Computed values

We ran r2SCAN on orthorhombic GaPb₂SbS₅ (space group Cmc2₁) and found that its per-atom electron population of the occupied Sb(5s) states is 1.9, its VBM-referenced center of mass of the occupied Sb 5s partial DOS is -7.93 eV, its per-atom electron population of the occupied Sb(5p) states is 2.3, its per-atom electron population of the occupied S(3p) states is 4.6 and its VBM-referenced center of mass of the occupied S 3p partial DOS is -2.43 eV.
We ran r2SCAN+U on cubic NpCeTl₂O₆ (space group Fm3̄m) and found that its per-atom electron population of the occupied O(2p) states is 4.6 and its VBM-referenced center of mass of the occupied O 2p partial DOS is -2.27 eV.
When tetragonal Al₃InZr₁₂ (space group P4/mmm) is calculated with r2SCAN, the per-atom electron population of the occupied Al(3p) states is 2.4 and the DOS-weighted average of E − EF over occupied Al 3p states is -2.26 eV.
We ran r2SCAN on hexagonal Cr₆YP₄ (space group P6̄m2) and found that its per-atom electron population of the occupied Y(4d) states is 2.2, its per-atom electron population of the occupied Cr(3d) states is 5.1, its DOS-weighted average of E − EF over occupied Cr 3d states is -2.41 eV, its per-atom electron population of the occupied P(3p) states is 3.8 and its DOS-weighted average of E − EF over occupied P 3p states is -4.55 eV.
We ran r2SCAN on tetragonal Sn₂In₆RhLa₂ (space group P4/mmm) and found that its per-atom electron population of the occupied La(5d) states is 2.5, its DOS-weighted average of E − EF over occupied La 5d states is -2.52 eV, its per-atom electron population of the occupied La(4f) states is 0.2, its DOS-weighted average of E − EF over occupied La 4f states is -1.14 eV, its per-atom electron population of the occupied Rh(4d) states is 8.4 and its DOS-weighted average of E − EF over occupied Rh 4d states is -2.46 eV.
When rhombohedral Fe₈TiZr₃ (space group R3m) is calculated with r2SCAN, the per-atom electron population of the occupied Zr(4d) states is 3.2, the DOS-weighted average of E − EF over occupied Zr 4d states is -2.40 eV, the per-atom electron population of the occupied Ti(3d) states is 2.8, the DOS-weighted average of E − EF over occupied Ti 3d states is -1.92 eV, the per-atom electron population of the occupied Fe(3d) states is 6.7 and the DOS-weighted average of E − EF over occupied Fe 3d states is -2.60 eV.
We ran r2SCAN on Zr6ON (space group P-31c) and found that its per-atom electron population of the occupied Zr(4d) states is 2.9, its DOS-weighted average of E − EF over occupied Zr 4d states is -1.65 eV, its per-atom electron population of the occupied O(2p) states is 4.8, its DOS-weighted average of E − EF over occupied O 2p states is -6.92 eV, its per-atom electron population of the occupied N(2p) states is 4.1 and its DOS-weighted average of E − EF over occupied N 2p states is -4.90 eV.
When MnSbF4 (space group I41/amd) is calculated with r2SCAN+U, the per-atom electron population of the occupied Mn(3d) states is 5.2, the VBM-referenced center of mass of the occupied Mn 3d partial DOS is -3.92 eV, the per-atom electron population of the occupied Sb(5s) states is 1.8, the VBM-referenced center of mass of the occupied Sb 5s partial DOS is -8.16 eV, the per-atom electron population of the occupied Sb(5p) states is 1.6 and the VBM-referenced center of mass of the occupied Sb 5p partial DOS is -4.47 eV.